rev-vdW-DF2 with spin-orbit coupling predicts that a 4-layer stack of H-MoTe2 in AbA BcB AbA BcB stacking (sites lettered from the bottom, anions in capitals, doped by two symmetric gates, carriers at 300 K, atoms held fixed) (remark: not checked against measurements) has a share of the carriers on layer 3 from the bottom with 1×10¹³ holes per cm² of 0.10, a share of the carriers on layer 4 from the bottom with 1×10¹³ holes per cm² of 0.39, a share of the carriers on layer 1 from the bottom with 0.3×10¹³ holes per cm² of 0.09, a share of the carriers on layer 2 from the bottom with 0.3×10¹³ holes per cm² of 0.42, a share of the carriers on layer 3 from the bottom with 0.3×10¹³ holes per cm² of 0.11 and a share of the carriers on layer 4 from the bottom with 0.3×10¹³ holes per cm² of 0.38.